At the r2SCAN on r2SCAN+rVV10 geometries level, a c-HfO₂ (111) slab in vacuum (Fm-3m, 3 cation layers) (bare, held to its symmetry) (remark: not checked against measurements; keeps its phase only while its symmetry is held) shows an E_surf (mean of both faces) of 1.09 J m-2, a total energy relative to the bulk m-phase (P21/c) of 734.1 meV per cation and an absolute difference in E_vac between the top and bottom surfaces of 0.00 eV.